First-principles data

[r2SCAN] AgCu2Sn, (100)-oriented film, about 9 Å thick (on the ordered crystal's own axes), with In for the outermost Sn: WF = 4.61 eV
[PBEsol] SiC (Cm), (010) surface, 7.2 Å film: WF = 4.78 eV; vs measured: SiC (phase not stated): work function 3.5 eV (effective Richardson value, thermionic emission)
[RPBE] HfZnZr, (110)-oriented film, about 9 Å thick, with Mg for the outermost Zn: WF = 4.04 eV
[rev-vdW-DF2] SeTeTi (P3m1, trigonal), two-dimensional structure, 1 layer (remark: doubtful): WF = 4.96 eV